DFT results

Crystal & Space group & Functional & Remark & Enthalpy of mixing ΔH$_{mix}$ from the Pbam end members Ba$_{2}$SnO$_{4}$ and Cd$_{2}$SnO$_{4}$ [meV atom⁻¹] \\
\hline
monoclinic BaCd$_{3}$Sn$_{2}$O$_{8}$ & #6 & r2SCAN+D3(BJ) & doubtful: it includes the strain energy of another functional's geometry & 31.48 \\